Calculated properties

gaseous SeMe(NCO), name: (isocyanato)(methyl)selenium by binary-encounter-Bethe (BEB) theory on Hartree-Fock orbitals with an ωB97M-V threshold (remark: this method missed its lab check) -> peak value of the total electron ionisation cross-section Q_ion 10.7 Å²
gaseous c-C5H10, name: cyclopentane by binary-encounter-Bethe (BEB) theory on G0W0 levels//ωB97X-D3(BJ) (remark: this method missed its lab check) -> peak value of the total electron ionisation cross-section Q_ion 14.2 Å²
gaseous NOI, name: iodooxonitrogen by binary-encounter-Bethe (BEB) theory on G0W0 levels//ωB97X-D3(BJ) (remark: this method missed its lab check) -> peak value of the total electron ionisation cross-section Q_ion 8.59 Å²
gaseous OsOF, name: fluorooxoosmium by binary-encounter-Bethe (BEB) theory on G0W0 levels//ωB97X-D3(BJ) (remark: not checked against measurements) -> peak value of the total electron ionisation cross-section Q_ion 8.53 Å², electron energy at the peak of the ionisation cross section 86 eV
gaseous Ru(Me-amd), name: (N,N'-dimethylacetamidinato)ruthenium by binary-encounter-Bethe (BEB) theory on G0W0 levels//ωB97X-D3(BJ) (remark: not checked against measurements; a ground state's spin is unsure) -> peak value of the total electron ionisation cross-section Q_ion 25.3 Å², electron energy at the peak of the ionisation cross section 70 eV
gaseous NFCl, name: chlorofluoronitrogen by binary-encounter-Bethe (BEB) theory on G0W0 levels//ωB97X-D3(BJ) (remark: this method missed its lab check) -> peak value of the total electron ionisation cross-section Q_ion 5.91 Å²
gaseous Nb(NH2)2, name: diamidoniobium by binary-encounter-Bethe (BEB) theory on G0W0 levels//ωB97X-D3(BJ) (remark: not checked against measurements) -> peak value of the total electron ionisation cross-section Q_ion 12.9 Å², electron energy at the peak of the ionisation cross section 66 eV
gaseous AlCl(NMe3), name: chloro(trimethylamine)aluminium by binary-encounter-Bethe (BEB) theory on G0W0 levels//ωB97X-D3(BJ) (remark: this method missed its lab check) -> peak value of the total electron ionisation cross-section Q_ion 18.8 Å²
gaseous MnO, name: manganese monoxide by binary-encounter-Bethe (BEB) theory on Hartree-Fock orbitals with an ωB97M-V threshold (remark: not checked against measurements; its ionization threshold is unsure) -> peak value of the total electron ionisation cross-section Q_ion 5.17 Å²
gaseous ZnEt(nBu), name: butyl(ethyl)zinc by binary-encounter-Bethe (BEB) theory on G0W0 levels//ωB97X-D3(BJ) (remark: this method missed its lab check) -> peak value of the total electron ionisation cross-section Q_ion 21.2 Å²
gaseous GeH3(OH), name: hydroxygermane by binary-encounter-Bethe (BEB) theory on G0W0 levels//ωB97X-D3(BJ) (remark: this method missed its lab check) -> peak value of the total electron ionisation cross-section Q_ion 6.44 Å²
gaseous RuCl3(NH2), name: amidotrichlororuthenium by binary-encounter-Bethe (BEB) theory on G0W0 levels//ωB97X-D3(BJ) (remark: not checked against measurements) -> peak value of the total electron ionisation cross-section Q_ion 19.0 Å², electron energy at the peak of the ionisation cross section 71 eV